Simulation summary

r²SCAN+D4 gives AgK₂LiO₄Th (space group #8) a formation energy of -2.19 eV per atom.